First-principles data

Q: What does GGA-PBEsol give for PtFe3 (P4/mmm)?
A: The lowest ω_opt(Γ) (< 0 if imaginary) is 138.3 cm^-1.

Task: estimate the MACE-MPA-0 (machine-learned potential) result for Hf2ZrNbO8 (C222).
Answer: lowest ω_opt(Γ) (< 0 if imaginary) 83.15 cm^-1

Q: What does GGA-PBEsol give for a two-dimensional (2D) nanosheet of yttrium chloride YCl₃?
A: The lowest ω_opt(Γ) (< 0 if imaginary) is 50.68 cm^-1.

Task: estimate the PET-OMAD-S (machine-learned potential) result for GeWO₅ (#38).
Answer: lowest ω_opt(Γ) (< 0 if imaginary) 70.08 cm^-1

Task: estimate the GGA-PBEsol result for Ge₃Si (#115) (+4.5% shear strain between [100] and [001]).
Answer: lowest ω_opt(Γ) (< 0 if imaginary) 80.61 cm^-1

Task: estimate the PBE+D3(BJ) result for HfSeTe (#10) (+2.4% uniaxial strain along [100], other dimensions held).
Answer: lowest ω_opt(Γ) (< 0 if imaginary) -49.22 cm^-1

Task: estimate the SevenNet-l3i5 (machine-learned potential) result for Ni₂Pd₂GeSi₃ (#6).
Answer: lowest ω_opt(Γ) (< 0 if imaginary) 88.41 cm^-1

Q: What does PET-OMat-S (machine-learned potential) give for Ni2MnIn (Fm-3m)?
A: The lowest ω_opt(Γ) (< 0 if imaginary) is 146.9 cm^-1.

Q: What does GGA-PBE give for Li₂CdSnPb₂ intermetallic (#160)?
A: The lowest ω_opt(Γ) (< 0 if imaginary) is 42.50 cm^-1.

Q: What does GGA-PBE give for TaSi2 (I4/mmm)?
A: The lowest ω_opt(Γ) (< 0 if imaginary) is 259.9 cm^-1.

Q: What does PET-OMat-S (machine-learned potential) give for the sodium bismuth oxide Na₃BiO₄ (#65) (-2.4% biaxial strain in the (001) plane)?
A: The lowest ω_opt(Γ) (< 0 if imaginary) is 85.18 cm^-1.

Task: estimate the SevenNet-0 (machine-learned potential) result for Ti₂NiS₂Se₂ (#12).
Answer: lowest ω_opt(Γ) (< 0 if imaginary) 82.54 cm^-1